| compound | symmetry | system | functional | remark | result |
|---|---|---|---|---|---|
| Hf6CN2 | #162 | neutral nitrogen vacancy defect (Vac_{N}), 27-atom cell, from the pure elements | PBEsol | - | ΔE_f 4.40 eV |
| Ba8Pd3Cu | #166 | neutral barium vacancy defect (Vac_{Ba}) (next to 3 Pd), 24-atom cell | r²SCAN | - | mean density of states in a window of roughly ±0.4 eV centred on E_F 0.710 states/eV per atom |
| Au4InSn2 | Pbam | Ag substituting for Au (next to 2 Au, 2 In and 3 Sn), 1 in 16 | PBEsol | doubtful | mean density of states in a window of roughly ±0.4 eV centred on E_F 0.323 states/eV per atom |
| ordered MoS1.5Te0.5 | #10 | - | N12-SX | - | calculated band gap 1.13 eV |
| La8AsSe4S3 | R-3m | - | v2-sregTM | - | mean density of states in a window of roughly ±0.4 eV centred on E_F 0.511 states/eV per atom |
| Sr2Cu (110) | #139 | 8.0 Å film | HSE06 | - | mean density of states in a window of roughly ±0.2 eV centred on E_F 0.795 states/eV per atom |
| Li2NiO3 | C2/m | (010) surface, 8.4 Å film | PBEsol | - | WF 5.50 eV |
| LiBeSb | #36 | lithium-site magnesium (Mg_{Li}), 1 in 8 | PBEsol | - | energy of substitution 1.57 eV |
| Ca6Si2O | P21/c | Mg substituting for Ca (site 1 of 3), 1 in 24 | HSE06 | - | lattice parameter along the a axis 6.774 Å; cell length b 6.921 Å; cell parameter along the c axis 11.72 Å; ⟨d_NN⟩ at the dopant site 2.762 Å; relative change in volume per atom -0.674 % |
| Ga5As3Te3 | #25 | neutral tellurium vacancy defect (Vac_{Te}) (3-fold site), 66-atom cell | r²SCAN | - | mean density of states in a window of roughly ±0.4 eV centred on E_F 0.088 states/eV per atom |
| Y3Te2Se (001) | #139 | 9.1 Å film | LDA | doubtful | WF 3.45 eV |
| Ni3AuPb6 | #12 | - | PET-OMat-S (machine-learned potential) | - | mean atomic volume 23.3 Å^3/atom |